{"formula": "Ge₂ON₂", "sg": "Cmc2₁, No. 36", "xc": "r2SCAN with the gap of HSE06, with independent particles", "film's extinction coefficient k at 365 nm": 0.00, "film's refractive index n at 365 nm": 1.99}
{"formula": "ScAl3N4", "sg": "Cm", "xc": "r2SCAN with the gap of HSE06, with independent particles", "film's extinction coefficient k at 365 nm": 0.00, "film's refractive index n at 365 nm": 2.29}
{"formula": "TlY₅Se₄", "sg": "I4/m, No. 87", "xc": "r2SCAN, with independent particles", "film's extinction coefficient k at 365 nm": 1.45, "film's refractive index n at 365 nm": 1.81}
{"formula": "Ni₄TiGeO₈", "sg": "Cm, No. 8", "xc": "r2SCAN+U with the gap of HSE06, with independent particles", "film's extinction coefficient k at 365 nm": 0.10, "film's refractive index n at 365 nm": 2.43}
{"formula": "Tb₃ThN₄", "sg": "Cmmm, No. 65", "xc": "r2SCAN, with independent particles", "film's extinction coefficient k at 365 nm": 0.82, "film's refractive index n at 365 nm": 2.53}
{"formula": "YMoB4", "sg": "Pbam", "xc": "r2SCAN+rVV10 with the gap of HSE06, with independent particles", "film's extinction coefficient k at 365 nm": 2.69, "film's refractive index n at 365 nm": 2.99}
{"formula": "Mn5Al", "sg": "Cmmm", "xc": "r2SCAN, with independent particles", "film's extinction coefficient k at 365 nm": 2.58, "film's refractive index n at 365 nm": 2.49}
{"formula": "antiperovskite Ni₃InN", "xc": "r2SCAN, with independent particles", "film's extinction coefficient k at 365 nm": 1.62, "film's refractive index n at 365 nm": 2.96}
{"formula": "Zr₂InC MAX phase", "xc": "r2SCAN, with independent particles", "film's extinction coefficient k at 365 nm": 2.12, "film's refractive index n at 365 nm": 2.47}
{"formula": "Sc₅AsSe₄", "sg": "Immm, No. 71", "xc": "r2SCAN, with independent particles", "film's extinction coefficient k at 365 nm": 1.07, "film's refractive index n at 365 nm": 2.51}
{"formula": "Sr₂CuGa", "sg": "R3m, No. 160", "xc": "r2SCAN, with independent particles", "film's extinction coefficient k at 365 nm": 1.42, "film's refractive index n at 365 nm": 1.07}
{"formula": "Hf3BN2", "sg": "Immm", "xc": "r2SCAN, with independent particles", "film's extinction coefficient k at 365 nm": 1.44, "film's refractive index n at 365 nm": 2.47}
{"formula": "CaZrGeO₅", "sg": "P-1, No. 2", "xc": "r2SCAN with the gap of HSE06, with independent particles", "film's extinction coefficient k at 365 nm": 0.00, "film's refractive index n at 365 nm": 1.93}
{"formula": "FeB4", "sg": "Pnnm", "xc": "r2SCAN, with independent particles", "film's extinction coefficient k at 365 nm": 1.77, "film's refractive index n at 365 nm": 3.30}
{"formula": "YHf₃N₄", "sg": "C2/m, No. 12", "xc": "r2SCAN, with independent particles", "film's extinction coefficient k at 365 nm": 0.52, "film's refractive index n at 365 nm": 1.48}
{"formula": "AlGeO₃", "sg": "R-3, No. 148", "xc": "r2SCAN with the gap of HSE06, with independent particles", "film's extinction coefficient k at 365 nm": 0.07, "film's refractive index n at 365 nm": 2.05}